DFT results

r2SCAN+rVV10 gives tetragonal Cu₃K₅Cl₉ [I4mm] a calculated direct band gap of 0.18 eV.
r²SCAN gives Na2CaCu2As2 [Pm] a calculated direct band gap of 1.21 eV.
r²SCAN predicts that orthorhombic Zn₃H₂Cl₄ [Fdd2] has a calculated direct band gap of 5.13 eV.
r2SCAN+U predicts that rhombohedral Pt₂CoNiO₆ [R3] has a calculated direct band gap of 1.35 eV.
r²SCAN predicts that tetragonal Pb₂BaBrF₅ [P4/nmm] has a calculated direct band gap of 3.95 eV.
HSE gives MgCd(SeO3)2 [P21/c] a calculated direct band gap of 5.34 eV.
HSE predicts that tetragonal K₄OCl₂ [I4/mmm] has a calculated direct band gap of 2.19 eV.
HSEsol predicts that trigonal AgTmTe₂ [P3̄m1] (remark: 4f levels left out) has a calculated direct band gap of 1.77 eV.